Calculated properties

| formula | case | method | remark | result |
|---|---|---|---|---|
| surface-bound CH₃C(CH)N on silicon-terminated CoSi₂(111) | - | optB88-vdW//rev-vdW-DF2 | the same calculation in rev-vdW-DF2 missed its lab check | formation energy relative to CH₄(g), NH₃(g) and H₂(g) 2.70 eV |
| oxygen vacancy near the interface of (0001)-oriented GaN with Al₂O₃ | 2.7 Å into the amorphous Al2O3 from interface 1, the Ga face, (0001), of GaN against Al2O3, at a site bonded to 3 Al, Fermi level at the VBM of GaN, against O2 molecules | hybrid DFT (HSE06) | one site in one model; includes a wider rearrangement of the stack; not converged with the cell's size; a lower structure may be missing; not checked against measurements | E_f (q = +2) -0.58 eV |
| H_i near the a-HfO₂/a-InGaZn₄O₇ interface | 3.4 Å into the amorphous InGaZn4O7 from interface 1, bonded to 1 O at charge +1, bonded to 2 Zn at charge -1, Fermi level at the VBM of amorphous InGaZn4O7, against H2 molecules | hybrid DFT (HSE06) | one site in one model; a charge may be bound only by the small cell; not checked against measurements | E_f (q = 0) 2.45 eV |
| atomic N adsorbed on Ni/Si-terminated NiSi(111) | - | rev-vdW-DF2 | this method missed its lab check | formation energy relative to NH₃(g) and H₂(g) 0.13 eV |
| surface-bound SiH₂Cl on silicon-terminated NbSi₂(101̄2) | - | RPBE//rev-vdW-DF2 | the same calculation in rev-vdW-DF2 missed its lab check | formation energy relative to SiH₄(g), HCl(g) and H₂(g) -1.02 eV |
| O_i in a-InGaZnO₄ | at a site where it rests at charge 0 as a peroxide ion, with O bonded to Ga at 1.91 Å, In at 2.63 Å, and O bonded to In at 2.17 Å, In at 2.24 Å, Fermi level at the conduction band minimum, against ½O2 | DFT (r2SCAN) | a learned potential made the glass; not checked against measurements, and a related check on crystals missed; one site in one model; includes a lasting rearrangement of the glass | E_f (q = -2) -1.13 eV |
| CH₃C(CH₂)(CH₃)N adsorbed on the Mo(110) surface precovered with 7.1 × 10^14 Cl atoms/cm² | 1.12 nm² cell | r²SCAN+rVV10//rev-vdW-DF2 | the same calculation in rev-vdW-DF2 missed its lab check on clean surfaces; the layer rearranges into a higher form than its reference, and a lower one may exist | formation energy relative to CH₄(g), NH₃(g) and H₂(g) 2.96 eV; E_ads − E_ads(clean surface), positive if weaker 1.58 eV |
| F_i in a-Ga-Zn-O (Ga:Zn = 5:1) | at a site where it rests at charge -1 as a fluoride ion, with F bonded to Ga at 2.08 Å, Ga at 2.13 Å, Fermi level at the conduction band minimum, against ½F2 | HISS | a learned potential made the glass; not checked against measurements; one site in one model | E_f (q = -1) -4.56 eV |
| Co(CH3NC(CH3)NCH2)(Me-amd) adsorbed on Al/Co-terminated CoAl(110) | Me-amd: N,N'-dimethylacetamidinate | rev-vdW-DF2 | this method missed its lab check | E_form using solid Co and CH₄, NH₃ and H₂ gases as references 7.39 eV |
| atomic N coadsorbed with 4.0 preadsorbed NH per nm² on Rh(111) | 1.01 nm² cell | r²SCAN+rVV10//rev-vdW-DF2 | the same calculation in rev-vdW-DF2 missed its lab check on clean surfaces; the slab's lower magnetic state isn't used | formation energy relative to NH₃(g) and H₂(g) 0.50 eV; E_ads − E_ads(clean surface), positive if weaker 0.16 eV |
| CHCHCHC adsorbed on Ru(10-11) | - | optB88-vdW//rev-vdW-DF2 | the same calculation in rev-vdW-DF2 missed its lab check | formation energy relative to CH₄(g) and H₂(g) 2.81 eV |
| interstitial molecular N₂ in amorphous In-Ga-Zn-O with In:Ga:Zn of 2:1:2 | at a site beside a void where it rests at charge 0 as an N2 molecule, with N bonded to Zn at 2.34 Å, and N bonded to no metal, Fermi level at the conduction band minimum, against N2 gas | DD-PBE0 | a learned potential made the glass; not checked against measurements; without dispersion; one site in one model | E_f (q = 0) 1.65 eV |
| CC(CF₃)O adsorbed on the Ir(111) surface | - | optB88-vdW//rev-vdW-DF2 | the same calculation in rev-vdW-DF2 missed its lab check | ΔE_form (ref. CH₄(g), H₂O(g), HF(g), H₂(g)) 5.08 eV |
| O_i near the a-SiO₂/a-InGaZnO₄ interface | 1.1 Å into the amorphous InGaZnO4 from interface 2, bonded to 3 In at charge +2, bonded to 1 Ga + 2 Zn at charge -2, Fermi level at the VBM of amorphous InGaZnO4, against O2 molecules | hybrid DFT (HSE06) | one site in one model; the defect moves or rebonds away from this site; not converged with the cell's size; not checked against measurements | E_f (q = +2) -1.01 eV |
| SiOC(CH₃)(CHC(CH₃)(O)) on the Co/Si-terminated CoSi(100) surface | - | optB88-vdW//rev-vdW-DF2 | the same calculation in rev-vdW-DF2 missed its lab check; some starts fell apart, so it may be short-lived | ΔE_form (ref. CH₄(g), H₂O(g), SiH₄(g), H₂(g)) 3.20 eV |
| one added water molecule (whole or as two hydroxyls) in amorphous In-Ga oxide (In:Ga = 1:2) | at a site beside a void where it rests at charge 0 as two hydroxyls, with O bonded to Ga at 1.84 Å, Ga at 1.94 Å, and O bonded to Ga at 1.93 Å, Ga at 2.01 Å, Fermi level at the conduction band minimum, against water vapour | HISS | a learned potential made the glass; not checked against measurements, and a related check on crystals missed; without dispersion; one site in one model | E_f (q = 0) -1.12 eV |
| substitutional chlorine impurity (Cl_O) in amorphous In-Ga-Zn-O of composition In:Ga:Zn = 2:2:1 | at an O site originally bonded to In at 2.04 Å, In at 2.06 Å, In at 2.07 Å, Fermi level at the conduction band minimum, against ½Cl2 and ½O2 | DFT (r2SCAN) | a learned potential made the glass; not checked against measurements; one site in one model | E_f (q = +1) 2.36 eV; E_f (q = -1) 4.31 eV |
| c-CH₂CH₂CH₂CH₂CH₂CH/Pt(111) | - | RPBE//rev-vdW-DF2 | the same calculation in rev-vdW-DF2 missed its lab check | formation energy relative to CH₄(g) and H₂(g) 5.62 eV |
| Ni(CH3C(O)CC(CH3)O) adsorbed on Al/Ni-terminated NiAl(110) | - | optB88-vdW//rev-vdW-DF2 | the same calculation in rev-vdW-DF2 missed its lab check | E_form using solid Ni and CH₄, H₂O and H₂ gases as references 4.76 eV |
| V_O near the interface of orthorhombic Hf₀.₅Zr₀.₅O₂ with its (100) face on amorphous SiO₂ | 4.6 Å into the amorphous SiO2 from interface 2, at a site bonded to 2 Si, Fermi level at the VBM of orthorhombic Hf0.5Zr0.5O2, against O2 molecules | HISS | one site in one model; not checked against measurements | E_f (q = +1) 4.38 eV; E_f (q = 0) 5.78 eV |
| surface-bound AlCl₂ on aluminum-terminated Al₃Ti(110) | - | rev-vdW-DF2 | this method missed its lab check | formation energy referenced to solid Al and gas-phase HCl and H₂ -3.44 eV |
| IrH(PF3) adsorbed on Al/Ir-terminated IrAl(110) | - | optB88-vdW//rev-vdW-DF2 | the same calculation in rev-vdW-DF2 missed its lab check | E_form using solid Ir and HF, PH₃ and H₂ gases as references -2.76 eV |
| F_i in a-In₂O₃ | at a site where it rests at charge -1 as a fluoride ion, with F bonded to In at 2.24 Å, In at 2.40 Å, In at 2.41 Å, In at 2.58 Å, Fermi level at the conduction band minimum, against ½F2 | hybrid DFT (HSE06) | a learned potential made the glass; not checked against measurements; one site in one model | E_f (q = -1) -3.30 eV |
| Al(N(CH3)2)(Me-amd) adsorbed on Al/Sc-terminated Al3Sc(111) | Me-amd: N,N'-dimethylacetamidinate | r²SCAN+rVV10//rev-vdW-DF2 | the same calculation in rev-vdW-DF2 missed its lab check | E_form using solid Al and CH₄, NH₃ and H₂ gases as references 4.11 eV |